DFT results

- K2Zn3O4 (C2/c), point defect S_O (site 1 of 2), substitution level 1/16: optPBE-vdW (remark: doubtful: it includes the strain energy of another functional's geometry) substitution energy E_sub 1.30 eV
- ordered Si0.5Sn0.5 (Fmmm), (001)-oriented surface, H-capped slab of thickness 11.0 Å: rev-vdW-DF2 WF 4.21 eV